First-principles data

Q: What does DFT-HSE06 give for a near-interfacial V_O defect (neighbor substitution: 2 Hf → 2 Al) in the all-amorphous HfO2/In2O3 heterostructure (within non-crystalline HfO2, 0.0 Å from interface no. 1) (remark: one site in one model; a metastable level; the defect moves or rebonds away from this site; a nearby site is lower; a lower state of another sort isn't counted; this method missed its lab check)?
A: The (+1/0) charge transition level above the VBM of amorphous In2O3 is 1.31 eV.